First-principles data

## Sc2AlSe [R3m]
rSCAN results
remark: doubtful: it includes the strain energy of another functional's geometry
energy of formation: -0.98 eV/atom

## PbZnTe2 [R3m], +1% biaxial strain in the (0001) plane
optB88-vdW results
computed smallest direct gap: 0.834 eV

## Y2FeO4 [I4/mmm], at 6 GPa
r2SCAN results
net moment: 0.42 μB/atom

## Hf2TiIrO8 [C2/m], -3% biaxial strain in the (001) plane
r2SCAN results
density of states within about 0.4 eV of the Fermi level: 0.231 states/eV per atom
spin polarisation near the Fermi level: -70.60 %
largest spin moment on one atom: 0.642 μB
energy relative to the unstrained cell: 19.71 meV/atom
mean in-plane stress, positive in tension: -8.735 GPa

## SiC2N4 [Pn-3m]
HSE06 results
computed smallest direct gap: 5.586 eV
median energy of the optical transitions: 7.950 eV

## HfZr4In [Cmmm]
LDA results
density of states within about 0.2 eV of the Fermi level: 1.168 states/eV per atom

## Ge3Si [P21/m], +2% biaxial strain in the (001) plane, other dimensions held
CHGNet 0.3.0 (machine-learned potential) results
remark: without LO-TO splitting
top optical phonon: 366 cm-1

## Nb4Ir3Pt [P2/m]
PET-MAD-S 1.6 (machine-learned potential) results
remark: without LO-TO splitting
top optical phonon: 241 cm-1

## W2Rh4CuNi [P4/nmm]
BEEF-vdW results
density of states within about 0.4 eV of the Fermi level: 0.722 states/eV per atom

## SnZrSSe3 [P2_1/m]
PET-OMAD-S+D3(BJ) (machine-learned potential) results
lowest optical phonon at the zone centre (negative if imaginary): 40.48 cm⁻¹

## BaAgNiAl5 [C2/m], -1.5% uniaxial strain along [010]
r2SCAN results
density of states within about 0.4 eV of the Fermi level: 0.302 states/eV per atom
energy relative to the unstrained cell: 1.612 meV/atom
uniaxial stress, positive in tension: -1.762 GPa

## In2B2As3Bi [Fmm2]
PBEsol results
energy of formation: 0.30 eV/atom